Simulation summary

formula; symmetry; system; theory; remark; formation energy [eV/atom]; experiment
orthorhombic InBi₂Te₄; Pbam, orthorhombic; -; AM05; doubtful: it includes the strain energy of another functional's geometry; -0.1; -
SnH3Br; Cmc21; -; r2SCAN+D3(BJ); -; -0.1; -
LiNi5; P-62m; -; MACE-MPA-0 (machine-learned potential); -; 0.0; -
monoclinic YScCu₂Te₄; P2/m, monoclinic; -; MACE-MPA-0+D3(BJ) (machine-learned potential); -; -0.8; -
BaHfPb2O6; P4mm; -; AM05; doubtful: it includes the strain energy of another functional's geometry; -2.1; -
trigonal Sc₂H₂FBr₃; P3m1, trigonal; -; LDA; doubtful: it includes the strain energy of another functional's geometry; -2.1; -
monoclinic Na₅InF₈; C2/m, monoclinic; -; GGA-PBEsol; doubtful: it relaxed to a cell whose proportions differ from the given one's by over 8%; -2.7; -
monoclinic In₂Al₆N₄Sb₃As; Cm, monoclinic; -; LDA; doubtful: it includes the strain energy of another functional's geometry; -0.5; -
CdTiN2; P3m1; -; r²SCAN; -; -0.7; -
monoclinic WIr₃Co₂; C2/m, monoclinic; -; MACE-MPA-0 (machine-learned potential); -; 0.0; -
tetragonal dimagnesium silicate (Mg₂SiO₄); I4/mmm, tetragonal; -; GGA-PBEsol; -; -2.6; Mg2SiO4 (Pnma): formation enthalpy = -2174 kJ/mol (298 K)
La6CoSn2; P-62m; -; PET-OMat-S (machine-learned potential); -; -0.4; -
hexagonal CaAuP; P6₃/mmc, hexagonal; -; TM; -; -0.8; -
monoclinic Nb₃TeSe₅; Cm, monoclinic; -; PET-OMat-S (machine-learned potential); doubtful: it includes the strain energy of another functional's geometry; -0.8; -
cubic CdNbF₆; Fm-3m, cubic; -; r²SCAN; -; -2.9; -
tetragonal VCu; P4/mmm, tetragonal; -; HSE; doubtful: it includes the strain energy of another functional's geometry; 0.2; -
tetragonal CdGeS₂; P4/mmm, tetragonal; -; GGA-PBEsol; -; -0.4; -
tetragonal CuNi₅Mn₂; I4/mmm, tetragonal; -; MACE-MPA-0 (machine-learned potential); -; -0.1; -
Ba3OS2; P-3m1; P-3m1 order with 17% unlike pairs; GGA-PBEsol; -; -2.2; -
Ni4AuAl3; P4/mmm; -; HSE; doubtful: it includes the strain energy of another functional's geometry; -0.6; -
Au15AgSn4; P4/mmm; -; PET-OMat-S (machine-learned potential); -; 0.0; -
Zr3Pd2PtIn3; P-62m; -; GGA-PBEsol; -; -0.7; -
orthorhombic ZrGe₂SiO₈; Cmmm, orthorhombic; -; LAK; doubtful: it includes the strain energy of another functional's geometry; -2.5; -
trigonal RuGe₄; P3₁21, trigonal; -; PET-OMat-S (machine-learned potential); -; -0.1; -
trigonal Mn₂W₇; P-3m1, trigonal; -; optPBE-vdW; -; 0.1; -
tetragonal BaMn₂Sn₂; I4/mmm, tetragonal; -; PET-OMat-S (machine-learned potential); -; -0.2; -
tetragonal La₃Cu₂; I4/mmm, tetragonal; -; GGA-PBEsol; -; -0.1; -
W3Ge4; I4/mmm; -; r2SCAN+SOC; -; 0.1; -
tetragonal Mo₄Nb; I4/m, tetragonal; -; PET-OMat-S (machine-learned potential); -; -0.1; -
stannite-type CZGeS; -; -; r²SCAN; -; -0.6; -
CaFeC; P4/nmm; -; LDA; doubtful: it includes the strain energy of another functional's geometry; -0.3; -
monoclinic TaNbAsN; Cm, monoclinic; -; GGA-PBEsol; -; -0.8; -